Computed values

PBEsol ΔSCF on HSE06 geometries gives a Hf atom (bonded to 6 O at 2.02 to 2.81 Å; 3.1 Å from the defect's centre; 1.1 Å into the monoclinic HfO2 from the interface) at an O vacancy (charge -2; 3.4 Å into the monoclinic HfO2 from the interface) in a stack of monoclinic HfO$_{2}$(001) slab supported on non-crystalline SiO$_{2}$ (remark: atoms' shifts narrowly missed their lab check; one small model of the interface; the frozen core made Hf's shifts 21% too large in test molecules) a Hf 4f XPS chemical shift from the mean line inside the monoclinic HfO$_{2}$ layer of the defect-free stack of -1.24 eV, a Hf 4f initial-state BE shift relative to the average for atoms inside pristine monoclinic HfO$_{2}$ of -0.62 eV and a final-state contribution to the Hf 4f core-level shift relative to the average line inside defect-free monoclinic HfO$_{2}$ of -0.62 eV.
HSE06 ΔSCF gives a Hf atom (bonded to 5 O at 1.89 to 2.20 Å; 2.8 Å into the amorphous HfO2 from the SiO2/HfO2 interface nearest the channel's lower face) in a stack of HfO$_{2}$ on Si(001) with an interfacial SiO$_{2}$ layer (remark: atoms' shifts narrowly missed their lab check; one small model of the interface; a final state kept from drawing electrons into an empty level; the frozen core made Hf's shifts 21% too large in test molecules) a Hf 4f BE shift (reference: mean peak position inside the amorphous HfO$_{2}$ film) of -0.06 eV.